AgCu5(010) surface [Amm2], thickness t = 3.9 Å
functional: EAM (force field)
surface energy: 1.35 J m-2

AgAl3(100) surface [Pmmn], thickness t = 5.8 Å
functional: EAM (force field)
surface energy: 1.07 J m-2

WRu2 [I41/amd], (001) surface, 11.7 Å film
functional: PBEsol
surface energy: 3.58 J m-2

CsRbSb2S4(100) surface [C2], thickness t = 15.8 Å
functional: vdW-DF-C09
remark: doubtful: it includes the strain energy of another functional's geometry
surface energy: 0.30 J m-2